{"formula": "alpha-cristobalite SiO2 (101) surface carrying 4.9 × 10¹⁴ single silanols/cm²", "case": "band of the O-H stretch of weakly hydrogen-bonded OH bonded to Si (2 modes per cell) at the reacting site after the step O-H* + Si(nPr)Cl3 → O-SiCl3* + C3H8, 1.6 nm² supercell", "xc": "DFT (PBEsol)", "remark": "not checked against measurements; the product may have lower forms", "infrared intensity (per cell, field normal to the surface) [km/mol]": 150}
{"formula": "bare Si(100), with buckled dimers (p(2×2))", "case": "band of the rock of CH3 bonded to C (mixed with the C-C stretch of CH3 bonded to C; rock of CH3 bonded to N; the 2nd highest in wavenumber of 4 such; 5 modes per cell) at the reacting site after the step Hf(NEtMe)4 → Hf(NEtMe)3* + NEtMe*, 1.2 nm² cell", "xc": "r2SCAN+rVV10", "remark": "not checked against measurements; this method's intensities are noisy on Si and Ge, and weak ones by twofold or more; the product may have lower forms", "infrared intensity (per cell, field normal to the surface) [km/mol]": 6.2}
{"formula": "β-Si3N4(0001) functionalized with NH2 at 6.0/nm² and NH at 6.0/nm²", "case": "band of the symmetric Si-H stretch of SiH2 bonded to I and N (one mode per cell) at the reacting site after the step N-H* + SiH2I2 → N-SiH2I* + HI, 1.5 nm² supercell", "xc": "DFT (PBEsol)", "remark": "not checked against measurements; the product may have lower forms", "infrared intensity (per cell, field normal to the surface) [km/mol]": 8.6}